Within r²SCAN, Ge1 N3 P1 Sr1 (P3$_{1}$21) is found to have a calculated energy gap of 1.94 eV.